{"compound": "ZrCl4 adsorbed on the Cu(100)-c(2×2)-Cl adlayer surface (θ_Cl = 0.5 ML, 4-fold hollow sites)", "system": "adsorbed without dissociation, 0.99/nm²", "method": "vdW-DF2", "remark": "not checked against measurements", "adsorbate binding energy Eb (more negative = stronger binding) [eV]": -0.44}
{"compound": "AlH2(N(CH3)3) on NiAl(100), Al termination", "method": "optB88-vdW//rev-vdW-DF2", "remark": "the same calculation in rev-vdW-DF2 missed its lab check", "formation energy referenced to solid Al and gas-phase CH4, NH3 and H2 [eV]": 0.25}